crystal  symmetry  system  functional  remark  result  observed
Hf2SrRa2O7  I4/mmm  -  DFT-r2SCAN  -  E_form -3.43 eV/atom  -
GaPtZrLi  F-43m  -  DFT-PBEsol  -  me* 1.94 m_0  -
MgIrGa  I4mm  -  DFT-r2SCAN  without LO-TO splitting  maximum zone-center phonon frequency (no LO-TO splitting) 323 cm-1  -
CsCl-type CoTi  -  -  AM05  -  calculated bandgap 0.00 eV  band gap 0 eV (a metal, no gap)
NbNiGa  F-43m  -  DFT-HSE06  -  calculated bandgap 0.20 eV  -
Cu3RbTeSe  P3m1  -  MACE-MPA-0 (machine-learned potential)  -  B0 18 GPa  -
GaGeO3  P-31m  -3.6% uniaxial strain along [11-20]  DFT-PBEsol  -  lowest optical phonon frequency at Γ (imaginary shown as negative) 136.3 cm-1; average electronic part of the relative permittivity 4.075; static refractive index n(0) averaged over directions 2.019  -
Pd2Ni4ZnCd5  I4/mmm  at 3 GPa  DFT-PBEsol  -  atomic volume 14.3 Å³ per atom  -
Rh4Ti2SiGe  Cmmm  -0.75% biaxial strain in the (001) plane  PET-OMat-S (machine-learned potential)  -  lowest optical phonon frequency at Γ (imaginary shown as negative) -38.39 cm-1  -
ScSbTi4O11  Cm  -  DFT-r2SCAN  doubtful: a label or description may not fit the structure that was computed  lattice parameter a 14.90 Å  -
chalcopyrite ZnSiP2  -  -  DFT-r2SCAN  -  density ρ 3.420 g/cm³; avg. NN distance rNN 2.280 Å; lattice parameter a 5.373 Å; unit cell dimension c 10.46 Å; avg. NN distance at the Si site (4 neighbors) 2.253 Å  density 3.39 g/cm³ (X-ray), a = 5.399 Å
IrCo3Sc2  R-3m  -  DFT-PBEsol  -  density ρ 9.290 g/cm³; avg. NN distance rNN 2.558 Å; lattice parameter a 4.810 Å; unit cell dimension c 12.28 Å; avg. NN distance at the Co site (6 neighbors) 2.428 Å  -
AuCuBa2  P6_3/mmc  -  DFT-PBEsol  -  B0 20 GPa  -
MgPt6Zn  Fm-3m  -  DFT-HSE06  without LO-TO splitting  maximum zone-center phonon frequency (no LO-TO splitting) 285 cm-1  -
PdTaSi  Pnma  -  PET-OMAD-S (machine-learned potential)  -  B0 203 GPa  -
AgBaI3  C2/m  -  DFT-PBEsol  -  me* 0.28 m_0  -
Cu2CdGeSe2S2  P1  -  MACE-MPA-0 (machine-learned potential)  -  lowest optical phonon frequency at Γ (imaginary shown as negative) 61.11 cm-1  -
In2BiSbSe4  P2/m  -  PET-OMAD-S (machine-learned potential)  -  B0 45 GPa  -
Ba2SrZr3O9  P3m1  -  DFT-r2SCAN  doubtful: it includes the strain energy of another functional's geometry  E_form -3.58 eV/atom  -
OsFrF6  R-3m  -  DFT (LDA)  doubtful  me* 5.43 m_0  -
CuCd2MgO4  R3m  -  PET-OMat-S (machine-learned potential)  without LO-TO splitting  maximum zone-center phonon frequency (no LO-TO splitting) 560 cm-1  -
Sn2SSeTe2  P3m1  -  rVV10  doubtful: it relaxed to a cell whose proportions differ from the given one's by over 8%  density of states within about 0.2 eV of the Fermi energy 0.426 states/eV per atom; Hill-averaged shear modulus GH 10.86 GPa; aggregate Young's modulus Y (VRH) 29.88 GPa; elastic tensor component C11 66.08 GPa; elastic tensor component C12 37.15 GPa; elastic tensor component C13 31.92 GPa  -
In3Pd2  P-3m1  -1.2% uniaxial strain along [0001]  MACE-MPA-0 (machine-learned potential)  -  strain energy per atom 1.292 meV atom⁻¹; uniaxial stress (+ tensile, − compressive) -1.718 GPa  -
Al2STe2  Imm2  -  DFT-r2SCAN  -  directionally averaged hole effective mass (harmonic mean) 0.618 m_0  -